DFT results

a-InGaZnO₄ (low density, 5.53 g/cc), In atom (neighbours O at 2.12, 2.15, 2.26 and 2.28 Å; H at 1.72 Å; nearest metal Zn at 3.24 Å; 1.72 Å from the defect) at interstitial H (charge -1; as H on metal; nearest metals In at 1.7 Å, Ga at 2.9 Å, In at 2.9 Å, Ga at 3.4 Å and Ga at 3.5 Å) by r²SCAN ΔSCF (remark: not checked against measurements; a learned potential made the glass; usually not the lowest form at this charge; includes a lasting rearrangement of the glass; without the cell's charged background, about 0.2 eV higher per unit of positive charge) → In 3d BE shift vs. mean In BE of the defect-free film -0.26 eV